{"compound": "a 5-atom Rh cluster on Si(111), with one CH3 on each top Si atom", "system": "lowest form found, unreacted with the surface", "method": "rev-vdW-DF2", "remark": "the same calculation in r2SCAN+rVV10 missed its lab check; may include a change of the surface itself; an atom lies within the surface; the lowest form lies wholly beneath the top layer; a much lower form may have been missed; the flat form isn't level", "binding energy per atom against isolated adatoms (positive if bound) [eV]": 0.92, "energy to detach one atom as an isolated adatom [eV]": 1.08}
{"compound": "Mg_2 on the (101) face of α-cristobalite SiO2, single silanol number 4.9 OH/nm²", "system": "most stable structure located, not reacted with the substrate", "method": "rev-vdW-DF2", "remark": "the same calculation in r2SCAN+rVV10 missed its lab check", "binding energy per atom against isolated adatoms (positive if bound) [eV]": 0.05, "energy to detach one atom as an isolated adatom [eV]": 0.10, "energy per atom relative to the bulk metal [eV]": 1.16, "binding energy per atom against free atoms (positive if bound) [eV]": 0.22}